Relaxed structures from a DFT study of P substituting for Ni at the coincidence interface of Pnma NiSi(010) with Ta-terminated WC-type TaN(0001)

They can include metastable forms and reference structures, such as a clean host or a free molecule. Learned potentials proposed many of the starting structures, and made any amorphous part.

A slab (N57Ni71PSi72Ta76), relaxed in r2SCAN with the first 58 atoms held:
277
Lattice="5.1101 5.5699 0 -15.3303 11.1397 0 0 0 34.4" pbc="T T F"
N -0.074 0.085 13.691
N -1.903 2.437 13.698
N 1.021 2.714 13.693
N -3.801 4.75 13.738
N -0.84 5.051 13.725
N 2.139 5.364 13.677
N 0.242 7.666 13.691
N -10.554 9.184 13.733
N -7.588 9.476 13.725
N -4.634 9.766 13.745
N -12.416 11.509 13.699
N -9.488 11.824 13.68
N -6.497 12.125 13.7
N -11.359 14.149 13.678
N -8.415 14.457 13.674
N -8.675 6.841 13.757
N -5.695 7.109 13.754
N -2.747 7.384 13.77
N -1.7 10.045 13.775
Ta 0.819 4.392 15.137
Ta 1.862 7.042 15.098
Ta -7.904 11.197 15.1
Ta -12.706 13.131 15.128
Ta -9.766 13.466 15.105
Ta -6.839 13.784 15.136
Ta -0.34 1.745 15.156
Ta -2.147 4.115 15.248
Ta 3.726 4.629 15.182
Ta -7.13 6.185 15.24
Ta -4.139 6.348 15.224
Ta -1.116 6.737 15.195
Ta -8.928 8.512 15.241
Ta -5.986 8.781 15.188
Ta -3.072 9.076 15.245
Ta -0.087 9.301 15.15
Ta -13.846 10.562 15.159
Ta -10.824 10.837 15.226
Ta -4.951 11.445 15.183
Si 2.403 5.701 17.246
Ni -6.505 12.171 17.19
Ni 1.123 1.718 17.268
Si -0.159 3.743 17.339
Ni 0.737 7.537 17.307
Si -10.601 8.76 17.346
Si -7.922 10.109 17.319
Si -12.514 11.301 17.301
Si -9.82 14.911 17.269
Ni -1.857 2.303 17.388
Si -2.525 5.937 17.367
Si -5.017 9.732 17.426
Si -2.6 10.581 17.409
Ni -8.991 12.522 17.361
Ni -11.563 13.456 17.361
Si -5.064 4.278 17.529
Ni -9.11 6.964 17.486
Ni -4.237 7.472 17.526
Ni -6.747 7.99 17.485
Ni -1.676 8.162 17.463
P 0.384 7.77 4.721
Ta -0.3 1.738 6.508
Ta -5.183 3.837 6.51
Ta -2.222 4.085 6.515
Ta 0.748 4.373 6.511
Ta 3.746 4.66 6.505
Ta -1.15 6.705 6.494
Ta 1.881 6.985 6.491
Ta -8.913 8.485 6.53
Ta -5.959 8.779 6.543
Ta -13.741 10.528 6.505
Ta -10.792 10.82 6.512
Ta -7.834 11.118 6.522
Ta -4.88 11.416 6.535
Ta -12.682 13.173 6.499
Ta -9.715 13.459 6.503
Ta -6.757 13.754 6.518
Ta -7.044 6.154 6.553
Ta -4.093 6.449 6.555
Ta -3.019 9.085 6.552
N -0.04 0.078 7.972
N -1.926 2.426 7.988
N 1.028 2.724 7.97
N -3.82 4.779 8.01
N -0.871 5.057 7.979
N 2.107 5.341 7.983
N -8.653 6.827 8.011
N -5.703 7.121 8.02
N -2.754 7.414 8.016
N 0.211 7.704 7.958
N -10.53 9.166 7.989
N -7.574 9.461 8.002
N -4.616 9.755 8.012
N -1.684 10.06 8.022
N -12.413 11.513 7.973
N -9.455 11.803 7.98
N -6.495 12.098 7.993
N -11.337 14.149 7.971
N -8.376 14.443 7.975
Ta -0.328 1.744 9.382
Ta -5.176 3.795 9.405
Ta -2.216 4.089 9.398
Ta 0.745 4.382 9.382
Ta 3.708 4.674 9.379
Ta -7.056 6.143 9.433
Ta -4.099 6.432 9.43
Ta -1.139 6.727 9.394
Ta 1.823 7.018 9.381
Ta -8.934 8.487 9.413
Ta -5.976 8.78 9.424
Ta -3.021 9.072 9.429
Ta -13.773 10.538 9.381
Ta -10.815 10.831 9.39
Ta -7.856 11.124 9.398
Ta -4.899 11.419 9.416
Ta -12.698 13.176 9.377
Ta -9.739 13.468 9.379
Ta -6.78 13.763 9.393
N -0.053 0.082 10.827
N -1.934 2.431 10.833
N 1.022 2.723 10.825
N -0.865 5.066 10.846
N 2.1 5.358 10.824
N 0.209 7.702 10.841
N -10.543 9.174 10.848
N -12.424 11.514 10.83
N -9.47 11.806 10.833
N -6.506 12.105 10.845
N -11.351 14.154 10.822
N -8.391 14.45 10.827
N -3.822 4.768 10.866
N -8.661 6.829 10.873
N -5.706 7.116 10.882
N -2.747 7.408 10.876
N -7.586 9.462 10.858
N -4.626 9.756 10.875
N -1.673 10.048 10.882
Ta -0.326 1.746 12.269
Ta -5.168 3.786 12.299
Ta -2.206 4.087 12.302
Ta 0.754 4.381 12.272
Ta 3.706 4.676 12.267
Ta -7.055 6.138 12.332
Ta -4.093 6.425 12.326
Ta -1.135 6.719 12.298
Ta 1.832 7.02 12.261
Ta -8.935 8.493 12.313
Ta -5.977 8.777 12.315
Ta -3.018 9.065 12.332
Ta -13.777 10.54 12.271
Ta -10.822 10.831 12.29
Ta -7.861 11.127 12.273
Ta -4.901 11.422 12.307
Ta -12.703 13.177 12.262
Ta -9.748 13.473 12.255
Ta -6.784 13.772 12.28
Si -0.541 1.049 18.806
Ni 3.729 4.47 18.805
Si 2.026 2.963 18.884
Ni -14.125 10.65 18.919
Si -7.946 13.869 18.875
Si -3.296 3.023 19.012
Ni -1.582 4.526 19.004
Ni 0.974 5.101 18.958
Si -0.662 6.723 18.985
Ni -11.556 10.018 19.033
Si -10.638 12.155 18.985
Ni -4.054 5.275 19.212
Si -5.77 6.767 19.155
Si -8.245 8.362 19.183
Si -3.162 8.539 19.214
Ni -6.542 10.013 19.183
Si -5.628 12.198 19.241
Ni -1.457 10.082 19.284
Ni -9.007 10.618 19.261
Ni -3.981 10.696 19.323
Ni -1.571 2.315 20.519
Si 2.683 5.688 20.516
Ni 1.037 1.65 20.559
Si 0.112 3.818 20.602
Si -12.574 11.308 20.63
Ni -11.7 13.503 20.555
Si -10.009 15.007 20.567
Ni 0.985 7.236 20.677
Ni -9.133 12.828 20.701
Si -4.965 3.873 20.834
Si -2.4 5.778 20.766
Ni -1.545 7.938 20.808
Si -10.071 9.397 20.79
Ni -6.632 13.484 20.819
Si -7.496 5.754 20.927
Ni -9.201 7.229 20.925
Ni -4.109 7.264 20.876
Ni -6.659 7.926 20.929
Si -4.998 9.439 20.906
Si -7.464 11.282 20.851
Si -0.587 1.064 22.202
Si 1.994 2.918 22.226
Ni 3.668 4.447 22.212
Si -3.112 2.917 22.311
Ni -1.432 4.433 22.319
Ni 1.108 5.103 22.264
Ni -14.214 10.727 22.278
Si -10.8 12.265 22.306
Si -0.562 6.629 22.401
Ni -11.672 10.064 22.394
Ni -9.125 10.727 22.413
Si -8.243 14.128 22.374
Ni -3.983 5.127 22.465
Si -3.119 8.518 22.52
Si -5.712 12.223 22.539
Si -5.676 6.637 22.552
Si -8.247 8.546 22.552
Ni -6.553 10.04 22.588
Ni -1.431 10.018 22.555
Ni -4.013 10.7 22.563
Ni 1.012 1.689 23.929
Ni -1.509 2.311 23.893
Si 2.697 5.642 23.924
Si 0.164 3.852 23.966
Ni 1.07 7.205 23.994
Si -12.605 11.348 24.024
Ni -9.219 12.876 24.006
Ni -11.787 13.531 23.954
Si -10.102 15.063 23.96
Si -4.874 3.835 24.149
Si -2.352 5.706 24.062
Ni -1.462 7.887 24.135
Si -10.123 9.468 24.097
Si -7.536 5.744 24.212
Ni -4.042 7.198 24.16
Ni -9.224 7.256 24.18
Ni -6.636 7.904 24.216
Si -7.572 11.337 24.176
Ni -6.683 13.533 24.16
Si -4.939 9.409 24.252
Si -0.677 1.012 25.52
Si -2.93 2.892 25.608
Ni 3.594 4.413 25.623
Ni -1.328 4.508 25.639
Ni 1.129 5.072 25.618
Ni -14.22 10.774 25.587
Ni -1.353 10.006 25.746
Ni -9.18 10.722 25.702
Si -10.719 12.432 25.669
Si -8.331 14.21 25.705
Si 1.89 2.806 25.774
Si -3.041 8.497 25.754
Si -8.279 8.591 25.829
Ni -6.584 10.039 25.76
Ni -11.714 10.169 25.813
Si -5.726 12.213 25.803
Ni -3.93 5.035 25.875
Si -5.648 6.566 25.854
Si -0.432 6.717 25.877
Ni -3.998 10.683 25.921
Ni 1.392 7.118 27.23
Ni 0.671 1.413 27.305
Si -2.257 5.958 27.319
Ni -4.051 7.218 27.278
Ni -9.253 7.302 27.337
Ni -6.622 7.937 27.288
Si -12.618 11.634 27.336
Ni -6.857 13.484 27.305
Ni -11.655 13.741 27.313
Si 0.056 3.699 27.422
Si 0.1 9.036 27.375
Si -10.157 9.363 27.447
Si -10.378 15.861 27.546
Si 2.312 4.904 27.61
Si -7.498 5.837 27.555
Si -8.037 11.431 27.647
Ni -2.509 3.723 27.681
Si -4.766 9.275 27.736
Si -1.53 1.646 27.849
Ni -2.391 9.174 27.798
Ni -5.877 11.17 27.818
Ni -10.347 11.587 27.753
Si -9.302 13.648 27.849
